Si-Si bond breaking in SiH2(OH)-Si(GeH3)3 (cluster model of SiGe, etchant: HF, solvent: water), 3 further explicit waters, etchant at 1 mol/L, an alternative to the lowest path found, associative path by ωB97M-V/C-PCM//B3LYP-D4 (remark: this method missed its lab check) → Gibbs energy barrier at 25 °C (largest rise from the reactants or any minimum reached first) 76.0 kJ/mol
the reaction cyclo[CH2CH2CH2CH2CH2]* → cyclo[CH2CH2CH2CH2CH]* + H* on N-terminated ε-TaN(10-11) by optB88-vdW//rev-vdW-DF2 (remark: the same calculation in rev-vdW-DF2 missed its lab check) → activation barrier from the adsorbed reactant 0.38 eV, energy of the transition state relative to the gas-phase reactant -0.49 eV
C on N's site in a stack of monoclinic HfO2(010) between TiN(001) electrodes with 3.7 more O per nm², in the electrode's outer plane at interface 1, at a site bonded to 5 Ti, 9.4×10¹³ per cm² by GGA-PBEsol (remark: one site in one model; only its sign was checked against measurements) → shift of the electron barrier (positive if the effective work function rises) 0.00 eV
gaseous HfI(NMe2)2⁻, singlet, anion of: bis(dimethylamido)iodohafnium by PBE0-D3(BJ)//ωB97X-D3(BJ) → electronic energy of the triplet relative to the singlet 0.34 eV
bare CoSi2(111), ending in a Si-Co-Si trilayer, O atom (in C4CoO4; bonded to C, and to Si of the surface) of reacted Co2(CO)8 (split into 2 × C4CoO4 (on Co and Si)), coverage 0.91 per nm² by r²SCAN+rVV10 (remark: other products may be lower) → bond length O-C 1.27 Å, bond length O-Si (to the surface) 1.80 Å, height above the adsorbate-free surface's top heavy atom 1.6 Å
RuAl (Pm-3m), interstitial N, most stable site, N next to 2 Al and 4 Ru, N taken from NH3 with release of H2 by r²SCAN (remark: not checked against measurements) → solution energy (without zero-point energy) 1.44 eV, solution energy (with zero-point energy) 1.03 eV
α-aluminum(III) oxide (R-3c), silver replacing aluminum, in its lowest form at each charge by r²SCAN (remark: not checked against measurements) → transition level above valence band (-1/-2) 3.11 eV, pressure coefficient of the transition level's height above the valence band (-1/-2) 20 meV/GPa, pressure coefficient of the transition level's depth below the conduction band (-1/-2) 30 meV/GPa
HCl* + O* -> OH* + Cl* step on the Cu(111) slab by harmonic transition-state theory on rev-vdW-DF2 (remark: this method missed its lab check on barriers) → log10 of the forward rate constant in s⁻¹ (200 °C, per site at unit coverages) 12.3, log10 of the forward rate constant in s⁻¹ (300 °C, per site at unit coverages) 12.3, log10 of the forward rate constant in s⁻¹ (400 °C, per site at unit coverages) 12.3, log10 of the backward rate constant in s⁻¹ (300 °C, per site at unit coverages) -0.1